Computed values

harmonic transition-state theory on r2SCAN+rVV10//rev-vdW-DF2 gives the surface step CCCC* ⟶ CCC* + C* on the silicon-terminated (112) facet of tetragonal MoSi₂ (remark: the same calculation in rev-vdW-DF2 missed its lab check on barriers) a log10 of the forward rate constant in s⁻¹ at 200 °C of -4.4, a log10 of the forward rate constant in s⁻¹ at 300 °C of -1.2 and a log10 of the forward rate constant in s⁻¹ at 400 °C of 1.1. harmonic transition-state theory on optB88-vdW//rev-vdW-DF2 gives the reaction Ti(CH3CH(CH3)O)2(NH3)* → Ti(CH3CH(CH3)O)2* + NH3* on N/Ti-terminated TiN(100) (remark: the same calculation in rev-vdW-DF2 missed its lab check on barriers) a log10 of the forward rate constant in s⁻¹ at 200 °C of 7.4, a log10 of the forward rate constant in s⁻¹ at 300 °C of 8.3, a log10 of the forward rate constant in s⁻¹ at 400 °C of 8.9 and a log10 of the backward rate constant in site⁻¹ s⁻¹ at 300 °C and unit coverages of 8.2. harmonic transition-state theory on RPBE//rev-vdW-DF2 gives the bond scission of adsorbed Ru(CH₂CHCH₂) that gives Ru(CH₂CCH₂)* and H* on ruthenium (0001) a log10 of the forward rate constant in s⁻¹ at 200 °C of 1.4, a log10 of the forward rate constant in s⁻¹ at 300 °C of 3.2, a log10 of the forward rate constant in s⁻¹ at 400 °C of 4.5 and a log10 of the backward rate constant in site⁻¹ s⁻¹ at 300 °C and unit coverages of 7.1. harmonic transition-state theory on optB88-vdW//rev-vdW-DF2 predicts that the reaction TiBr4* + Al* → TiBr3* + AlBr* on Al-terminated γ-TiAl(110) (remark: the same calculation in rev-vdW-DF2 missed its lab check on barriers) has a log10 k_fwd (s⁻¹ per site, unit coverages) at 200 °C of 11.4, a log10 k_fwd (s⁻¹ per site, unit coverages) at 300 °C of 11.6, a log10 k_fwd (s⁻¹ per site, unit coverages) at 400 °C of 11.7 and a log10 of the backward rate constant in site⁻¹ s⁻¹ at 300 °C and unit coverages of 6.5.